Computed values

Compound & Symmetry & System & Method & Remark & Energy of formation [eV per atom] & experiment \\
\hline
alpha-quartz SiO₂ & P3₂21, no. 154 & - & DFT-LDA & - & -3.04 & formation enthalpy -910.7 kJ/mol (alpha quartz, single crystal, 298.15 K) \\
tetragonal ZrBaO₂Cl₂ & P4mm, no. 99 & - & DFT (PBE) & doubtful: it includes the strain energy of another functional's geometry & -2.72 & - \\
trigonal Zn₅CdS₅Te & P3m1, no. 156 & - & MACE-MPA-0 (machine-learned potential) & - & -0.68 & - \\
TiV2MoN4 & P-3m1 & P-3m1 order with 9% unlike pairs & TPSS & doubtful: it includes the strain energy of another functional's geometry & -1.06 & - \\
trigonal Zr₂Cr₂C₃Si & P3m1, no. 156 & - & SevenNet-0 (machine-learned potential) & - & -0.38 & - \\
orthorhombic intermetallic CeNi₄Sn & Cmmm, no. 65 & - & optB86b-vdW & doubtful: it includes the strain energy of another functional's geometry & -0.39 & - \\
Be12Ti & I4/mmm & - & TPSS & doubtful: it includes the strain energy of another functional's geometry & -0.15 & - \\
tetragonal strontium calcium tin oxide SrCaSn₂O₆ & P4/mmm, no. 123 & - & DFT (PBEsol) & - & -2.21 & - \\
rammelsbergite (NiAs₂) & Pnnm, no. 58 & - & DFT-LDA & - & -0.32 & - \\
tetragonal Mg₃Li₂As₂Se & P4/mmm, no. 123 & - & DFT (PBEsol) & doubtful: it includes the strain energy of another functional's geometry & -0.74 & - \\
AlTaO4 & I41md & - & DFT (PBE) & - & -2.90 & - \\
orthorhombic titanium niobium oxide TiNb₃O₈ & Immm, no. 71 & - & DFT (PBE) & doubtful: it includes the strain energy of another functional's geometry & -2.65 & - \\